Calculations on Ba7ZnBi2O2 in I4/mmm with r²SCAN+rVV10 yield a DOS(E<sub>F</sub>) of 0.18 per eV per atom.
Calculations on Rb<sub>3</sub>Ce<sub>2</sub>MgSe<sub>6</sub> in #12 with r²SCAN+rVV10 yield a DOS(E<sub>F</sub>) of 0.91 per eV per atom.
With r²SCAN+U, we obtain for PbCr<sub>3</sub>(BO<sub>3</sub>)<sub>4</sub> in #155 a DOS(E<sub>F</sub>) of 0.043 per eV per atom.
Calculations on Zr<sub>6</sub>Pd<sub>5</sub>Cu in #2 with r2SCAN meta-GGA yield a DOS(E<sub>F</sub>) of 0.79 per eV per atom.